Simulation summary

β-LiAl (space group Fd-3m, cubic), +3% uniaxial strain along [001] by PBE+D3(BJ) -> calculated VBM–CBM gap 0.00 eV; vs expt.: unstrained LiAl (NaTl type, Fd-3m): band gap 0 eV (metallic, no gap)
B2 NiAl (space group Pm-3m, cubic), -1.5% biaxial strain in the (001) plane by EAM (force field) -> lowest zone-centre optic mode frequency (negative when imaginary) 325.3 cm^-1
orthorhombic ordered Ta0.5Nb0.5As0.5P0.5 (space group Imm2, orthorhombic), +1.5% biaxial strain in the (001) plane, other dimensions held by r²SCAN -> Fermi-surface average of v_F 3.542 10⁵ m/s, strain energy 10.52 meV/atom, mean in-plane stress (negative in compression) 6.706 GPa
tetragonal HoCo2S4 (holmium cobalt sulfide) (space group P4/nbm, tetragonal) by PBE -> formation energy per atom -1.09 eV/atom
Sn2C3Si3 (space group R3m) by PET-OMAD-S (machine-learned potential) -> formation energy per atom 0.37 eV/atom
B1 GeC, +3% biaxial strain in the (001) plane, other dimensions held by PBEsol (remark: without LO-TO splitting) -> maximum zone-center phonon frequency (no LO-TO splitting) 261 cm^-1
tetragonal TiVCN (space group P4/mmm, tetragonal) by LDA -> density of states within about 0.2 eV of the Fermi energy 0.528 states/eV per atom, Fermi-surface average of v_F 4.918 10⁵ m/s
LaN (space group P63mc), on the lattice of AcN by r²SCAN -> avg. NN distance r_NN 2.507 Å, average nearest-neighbor distance at the 4-coordinate La site 2.542 Å
NiAs-type CrTe (space group P63/mmc), no spin by PBE (remark: doubtful: it includes the strain energy of another functional's geometry) -> energy difference ΔE relative to the ferromagnetically initialised solution 465.6 meV per Cr atom
orthorhombic ordered Sn0.75Si0.25O2 (space group Cmmm, orthorhombic), +3% uniaxial strain along [001], other dimensions held by HSE06@PBE -> calculated VBM–CBM gap 2.30 eV
hexagonal TiNbCN (space group P-6m2, hexagonal) by PBEsol (remark: without LO-TO splitting) -> maximum zone-center phonon frequency (no LO-TO splitting) 701 cm^-1
cubic Ir (space group Im-3m, cubic) by WC -> density of states within about 0.2 eV of the Fermi energy 1.809 states/eV per atom, Fermi-surface average of v_F 3.776 10⁵ m/s, spin polarisation near the Fermi level -14.63 %, largest atomic spin magnetic moment 0.477 Bohr magnetons